Q: What does rev-vdW-DF2 give for the band of the antisymmetric C-H stretch of CH3 bonded to Si (4 modes per cell) at the reacting site after the step O-H* + SiMe2(NMe2)2 → O-SiMe2(NMe2)* + HNMe2 on α-cristobalite SiO2(101) with a single-silanol density of 4.9 nm⁻² (1.6 nm² surface cell) (remark: such values missed their lab check in r2SCAN+rVV10; the product may have lower forms)?
A: The harmonic wavenumber (intensity-weighted mean) is 3016 cm-1.